Computed values

r2SCAN meta-GGA run on rs-GaN with 8.33 cation% Zn and 8.33 cation% Zr, stress-free, one quasi-random Ga40Zn4Zr4N48 cell (remark: not checked against measurements) finished: lattice constant a = 4.273 Å